ordered CdSnSb0.5P1.5 (C2) by Boltzmann equation in r²SCAN+rVV10 -> share of the lattice thermal conductivity that is tunnelling between modes at 300 K by the Boltzmann equation in r2SCAN 0.55 %, ratio of the best direction's lattice thermal conductivity to the worst's at 300 K by the Boltzmann equation in r2SCAN 1.21, lattice thermal conductivity in its worst direction at 300 K by the Boltzmann equation in r2SCAN 7.62 W/(m K), mean width of the phonons, as a share of their frequency, at 300 K by the Boltzmann equation in r2SCAN 0.83 %, mean lattice thermal conductivity at 300 K by the Boltzmann equation in r2SCAN 8.38 W/(m K)
As2Te2S (R-3m) by hybrid DFT (HSE06) -> calculated band gap 1.02 eV